DFT results

Crystal & Symmetry & System & Functional & Remark & Result \\
\hline
KCsSiH$_6$(110) slab & No. 216 & 8.6 Å film & PET-OMat-S (machine-learned potential) & - & surface formation energy 0.13 J/m2 \\
NiSrSi$_3$(100) slab & No. 107 & 6.2 Å film & r2SCAN & - & theoretical band-gap energy 0.00 eV \\
ZrHfS$_2$Se$_2$ & No. 12 & freestanding sheet, 2 layers & HSE06+D3(BJ) & - & E$_{vac}$ − E$_{VBM}$ 6.46 eV \\
TlGeVCl6 & P312 & neutral Cl vacancy, 27-atom cell & r2SCAN+rVV10 & - & net μ$_{spin}$ per cell 7 Bohr magnetons; highest spin moment of any atom 2.243 Bohr magnetons \\
Rh$_3$Ti$_2$ & No. 139 & - & PBEsol & - & DOS within ~0.2 eV of E$_F$ 0.713 states/eV per atom \\
ZnAu$_2$Ni(110) slab & No. 99 & 8.1 Å film & r2SCAN+rVV10 & - & surface formation energy 1.56 J/m2 \\
Ga$_5$MoSc$_2$ & No. 107 & Y-on-Sc substitution, 1 in 8 & PBEsol & - & DOS within ~0.4 eV of E$_F$ 0.427 states/eV per atom \\
Au$_4$Pt$_4$Ti & No. 8 & - & EAM (force field) & - & polycrystalline transverse sound velocity 1.269 km/s; θ$_D$ from elastic constants 169.9 K \\
BaSi2 & P6/mmm & Zn substituting for Si, 1 in 24 & r2SCAN & - & substitution energy E$_{sub}$ -0.79 eV \\
AgAuPd(100) slab & No. 5 & 6.9 Å film & PBEsol & - & surface formation energy 1.25 J/m2 \\
WTi & No. 67 & - & PET-OMAD-S (machine-learned potential) & - & E$_{form}$ 0.02 eV per atom \\
Cd2Zn3S3Se2 & Imm2 & (100) surface, 7.9 Å film & PET-OMAD-S+D3(BJ) (machine-learned potential) & - & surface formation energy 0.66 J/m2 \\
OsCrKO$_6$(11$\bar{2}$0) slab & No. 149 & 7.6 Å film & HSEsol & not the ground state; doubtful: this k-mesh is coarse for a metal & electron affinity (EA) 5.66 eV \\
Sn$_2$Pb$_3$SeTe$_4$(010) slab & No. 44 & 12.6 Å film & r2SCAN & - & surface formation energy 0.16 J/m2 \\
Mg5La2Y & I4/mmm & (110) surface, 12.9 Å film & r2SCAN & - & DOS within ~0.2 eV of E$_F$ 0.946 states/eV per atom \\
Ga$_4$CuAg(101) slab & No. 123 & 3.4 Å film & PBEsol & - & workfunction 4.39 eV \\
Tl$_2$PdCl$_6$ & No. 225 & - & r2SCAN & - & directionally averaged hole effective mass (harmonic mean) 1.997 mₑ \\
LaCuGa3 & I4mm & (100) surface, 6.4 Å film & r2SCAN & doubtful & DOS within ~0.2 eV of E$_F$ 0.434 states/eV per atom \\
MgSi$_2$O$_5$ & No. 63 & - & rigid-ion Morse (force field) & doubtful: it relaxed to a cell whose proportions differ from the given one's by over 8% & Hill-averaged shear modulus G$_H$ 71.78 GPa; Young's modulus (Voigt–Reuss–Hill average) 185.9 GPa; Poisson's ratio (Voigt–Reuss–Hill average) 0.295; polycrystalline longitudinal elastic wave velocity v$_l$ 8.639 km/s; polycrystalline transverse sound velocity 4.657 km/s; θ$_D$ from elastic constants 716.9 K \\
Pd$_3$MgO$_6$ & No. 65 & Li-on-Mg substitution, 1 in 4 & Hartree-Fock & doubtful & theoretical maximum bandgap in the neighbourhood of the Fermi energy 1.394 eV \\
Cd$_2$STe & No. 31 & - & BLYP+D3 & doubtful: it includes the strain energy of another functional's geometry & E$_{form}$ -0.65 eV per atom \\
Ca4Ag3Bi & R-3m & - & PET-OMat-S (machine-learned potential) & - & bulk modulus K 34 GPa \\
AuCu14Zn & Amm2 & neutral N interstitial, 48-atom cell, from the pure elements & LDA & doubtful: it includes the strain energy of another functional's geometry & E$_{form}$ 0.34 eV \\
Ir$_4$Mn(110) slab & No. 87 & 12.7 Å film & HISS & not the ground state & DOS within ~0.2 eV of E$_F$ 0.423 states/eV per atom; spin polarization ratio near the Fermi energy 15.12 %; highest spin moment of any atom 4.225 Bohr magnetons \\